- fcc Ir Σ9 (114)[1-10] symmetrical tilt grain boundary with Al impurity, substituting on the most open Ir site, one solute atom per 1.25 nm²: r²SCAN (remark: this method missed its lab check) segregation energy relative to a substitutional site in bulk Ir (negative = favorable segregation) -0.26 eV
- Ti at the Ir(111)/α-quartz SiO2(0001) coincidence interface with O-terminated SiO2, substituting for Ir 0.8 Å from the interface plane, towards the SiO2, one solute atom per 0.83 nm², matched at 13:4 surface cells, rotated by 13.9°, SiO2 strained by -0.4% and -0.4%: r²SCAN (remark: not checked against measurements; an idealized interface, with no sites tried inside the SiO2; the partner has distorted; the solute relaxes over 1 Å off that site) segregation energy relative to a substitutional site in bulk Ir (negative = favorable segregation) -1.82 eV